compound, symmetry, functional, mean interband ε2 from 800 to 2500 nm
Y4BiSeS2, P2/m, DFT-r2SCAN, 20
Zr5Si4, P6_3/mcm, DFT-r2SCAN, 28
Ca2Pt2AlSn3, Cm, DFT-r2SCAN, 25
BaSrFe2O6, P4/mmm, r²SCAN+U, 6.2